Calculated properties

r²SCAN gives a Ga atom (bonded to 4 O; 2.57 Å from the defect) at interstitial H (charge -1; as a hydroxyl; nearest metals Ga at 2.6 Å, Zn at 2.6 Å, Zn at 2.7 Å, In at 3.0 Å and Ga at 3.2 Å) in amorphous InGaZnO4 (remark: not checked against measurements; a learned potential made the glass; it may ionize in a larger cell; metals trap two of the electrons, and in HSE06 such forms are almost never as stable as charge +1; includes a lasting rearrangement of the glass; without the cell's charged background, about 0.2 eV higher per unit of positive charge; with the core hole its sign may differ) an initial-state Ga 1s binding-energy shift (relative to its element's mean in the defect-free film) of -0.10 eV and an initial-state Ga 1s binding-energy shift (relative to the same atom without the defect) of -0.07 eV.